Q: What does r²SCAN+rVV10 give for monoclinic Li2Mn3Te4 in C2/m?
A: The largest site-resolved magnetic moment is 4.51 μ_B, the magnetization is 0.00 T and the min(E_non-FM) − EFM is -191 meV per magnetic atom.